First-principles data

| crystal | symmetry | case | theory | remark | result |
|---|---|---|---|---|---|
| C2HfN2V2Zr | C2/m | - | r²SCAN | - | theoretical band gap 0.00 eV |
| Pb3O4 | Pbam | -1% biaxial strain in the (001) plane | HSE06 | - | maximum distance from Pb to its first-shell neighbors 3.150 Å; out-of-plane strain ε⊥ for the (001) orientation 0.329 % |
| PtCoO2 | R-3m | +1.12% shear strain between [1-100] and [0001] | r2SCAN+rVV10+SOC | - | DOS near EF (about ±0.2 eV) 0.114 states/eV per atom |
| BrMgSbTe2 | C2/m | on the lattice of MgSbTe2I | DSH | - | theoretical band gap 1.85 eV |
| CrPt5 | P4/mmm | - | optB88-vdW | - | V/N 15.1 Å³ per atom |
| Mn3Si | Pm-3n | - | OFR2 | doubtful | DOS near EF (about ±0.2 eV) 1.297 states/eV per atom |
| CdMn3Se2Te2 | R3m | - | TASK | not the ground state | theoretical band gap 1.17 eV |
| As2Ga3P | I-4m2 | - | WC | - | V/N 22.2 Å³ per atom |